Calculated properties

compound; case; theory; remark; smallest bonded Al–Ru distance [angstrom]; largest bond length d(Al–Ru) [angstrom]; shortest Al–Al bond [angstrom]; longest Al–Al bond length [angstrom]; distance from Al to the nearest Co atom of the adsorbate [angstrom]; maximum Al–Co bond distance to the adsorbate [angstrom]
bare RuAl(110); "surface Al atom (bonded to 6 Ru and 4 Al, and to 2 Co of the adsorbate; 0.1 Å below the adsorbate-free surface's top heavy atom) beside reacted dicobalt hexacarbonyl tert-butylacetylene (split into C10H9Co2O4 (on Al and Ru), 2 × CO (on Ru) and H (on Ru)), coverage 1.00 per nm²"; r2SCAN+rVV10; other products may be lower; 2.50; 2.70; 2.85; 3.00; 2.46; 2.53